Computed values

Task: estimate the PBEsol on HSE06 geometries result for the (La$_\text{Hf}$ + La$_\text{Hf}$) complex in baddeleyite-type hafnium(IV) oxide (-1 charge state, S = 1/2, symmetry close to C1) (remark: this charge is never the stable one).
Answer: total net spin on hafnium atoms -0.03 electrons, total net spin on lanthanum atoms 0.01 electrons and total net spin on oxygen atoms 1.02 electrons